Computed values

wadsleyite (Mg2SiO4) (space group Imma), (121) surface | DFT-r2SCAN | surface energy 1.74 J/m²
Co$_{3}$Ni$_{4}$Pd(11$\bar{2}$0) slab (space group R$\bar{3}$m) | DFT-r2SCAN | surface energy 2.30 J/m²
Rh$_{5}$BeAl$_{4}$(111) slab (space group P4/mmm) | DFT-r2SCAN | surface energy 2.40 J/m²
stishovite (SiO2) (space group P42/mnm), (100) surface | DFT-r2SCAN | surface energy 1.34 J/m² [measured: SiO2 (phase not stated): mean surface energy = 0.287 J/m² (surface free energy in vacuo)]
BeGeSb2 (space group I-42d), (112) surface | r2SCAN+rVV10 (remark: may be polar) | surface energy 0.88 J/m²
LiSi$_{2}$N$_{3}$(110) slab (space group Imm2) | DFT-r2SCAN | surface energy 2.30 J/m²
Na$_{7}$NbO$_{6}$(100) slab (space group P2$_{1}$3) | DFT-r2SCAN | surface energy 0.57 J/m²
bcc Fe (space group Im-3m), (321) surface | DFT-r2SCAN | surface energy 2.61 J/m² [measured: Fe (Im-3m): mean surface energy = 1.95 J/m² (in ultra high vacuum or helium)]
FePtGa(11$\bar{2}$4) slab (space group P6$_{3}$/mmc) | DFT-r2SCAN | surface energy 1.44 J/m²
ReTc$_{3}$(111) slab (space group Pm$\bar{3}$n) | DFT-PBEsol | surface energy 3.18 J/m²
Sc$_{6}$Rh$_{8}$Ir$_{8}$Ge$_{7}$(111) slab (space group Fm$\bar{3}$m) | DFT-r2SCAN | surface energy 1.80 J/m²
K$_{8}$Ag$_{2}$MoS$_{8}$(110) slab (space group C2) | DFT-r2SCAN (remark: may be polar) | surface energy 0.23 J/m²
Zn2BeWN4 (space group I-4), (112) surface | DFT-r2SCAN | surface energy 1.52 J/m²
Co$_{7}$Pt(110) slab (space group Fm$\bar{3}$m) | DFT-r2SCAN | surface energy 2.39 J/m²
NaSrNbVO6 (space group Fdd2), (100) surface | DFT-PBEsol | surface energy 1.02 J/m²
monoclinic Zr2Mn2YLi3N6 (space group Cm, #8), (010) surface plane | DFT-r2SCAN | surface energy 2.08 J/m²